First-principles data

* K2RuCl6 (Fm-3m): DFT (PBE) net spin moment 0.22 μ_B/atom